{"compound": "breakup of surface-bound CH3CH2CH3 into surface-bound CH3CH2CH2 and H fragments on (021)-oriented, Si-terminated C49 TiSi2 (crystal axes chosen so that a < c < b)", "method": "RPBE//rev-vdW-DF2", "remark": "the reactant is unbound in this method, so this means little", "transition-state energy relative to the adsorbed reactant [eV]": 1.76}